First-principles data

Crystal & Symmetry & Functional & Absorption of a small sphere in water (400 to 700 nm) [μm²/μm³] & Absorption of a small sphere in water (700 to 1350 nm) [μm²/μm³] \\
\hline
CuGeSc & P6$_{3}$mc, #186 & r²SCAN & 12 & 2.5 \\
MgPd$_{4}$TiZn$_{2}$ & P4/mmm, #123 & r²SCAN & 16 & 6.5 \\
Cu$_{2}$Ga$_{4}$PdSr & R$\bar{3}$m, #166 & r²SCAN & 21 & 4.0 \\
ordered Mn$_{2}$NiGe$_{0.5}$Si$_{0.5}$ & P$\bar{4}$m2, #115 & r²SCAN & 12 & 4.0 \\
BaPdAsO6 & P312 & r²SCAN & 4.7 & 6.8 \\
AgMg$_{2}$Y$_{2}$ & I4/mmm, #139 & r²SCAN & 28 & 5.7 \\
Hf$_{2}$IrRu & Cmcm, #63 & r²SCAN & 11 & 5.4 \\
Nb$_{3}$Pt$_{2}$Rh$_{3}$ & Pmmm, #47 & r²SCAN & 8.9 & 2.8 \\
AgGe$_{4}$IrLa$_{2}$ & Amm2, #38 & r²SCAN & 16 & 5.8 \\
CaSc4Ni5 & P4/mmm & r²SCAN & 23 & 7.4 \\
LaNb$_{2}$Os$_{2}$ & I4/mmm, #139 & r²SCAN & 11 & 5.5 \\
ZrAl$_{2}$ (zirconium dialuminide) & P6$_{3}$/mmc, #194 & r²SCAN & 11 & 3.8 \\
AuS$_{2}$Ta & P$\bar{6}$m2, #187 & r²SCAN & 10 & 1.9 \\
Sn$_{3}$Sr$_{2}$ & P4/mbm, #127 & r²SCAN & 17 & 7.1 \\
TmNiGa$_{2}$ & Cmcm & r²SCAN & 16 & 5.2 \\
BeNi$_{2}$Si$_{2}$ & P$\bar{3}$m1, #164 & r²SCAN & 12 & 9.6 \\